formula; symmetry; system; theory; electronic density of states near the Fermi level (within about 0.4 eV) [states/eV per atom]
Hf4ZnGaN2; P-6m2; Co substituting for Zn, 1 in 4; DFT-PBEsol; 0.417